Simulation summary

Formula & Space group & Case & Method & Shortest Mo–Mo distance [Å] \\
\hline
Ta7MoSi4 & Imma & far pair & DFT (r2SCAN) & 4.536 \\
MoGe₅N₈ & Pmna & far pair & DFT (r2SCAN) & 5.108 \\
W₇Mo₂Nb₁₂Hf₇C₂₁ & P1 & close pair & DFT (r2SCAN) & 3.109 \\